1. a-SiO₂ slab with 4.1 surface OH per nm², reaction Mo(cht)(CO)3 → Mo(cht)(CO)2* + CO (Mo(cht)(CO)3 = tricarbonyl(cycloheptatriene)molybdenum) at a full inhibitor layer of acetic acid (bound by AcOH + OH* → C2H3O2* + H2O; 3.4 per nm²), 1.45 nm² cell: ωB97M-V//r2SCAN+rVV10 (remark: not checked against measurements; a spectator ligand has slipped on or left its metal; a structure isn't fully relaxed; from a constrained structure, not a true saddle; one patch of a glass that a learned potential made; the slab has a lower form) transition-state energy relative to the separated reactants 1.52 eV, E_TS − E_IS, with the adsorbed state as initial state (IS) 2.33 eV, transition-state destabilization by the inhibitor (positive if raised), inhibited minus uninhibited surface at their respective best sites 1.17 eV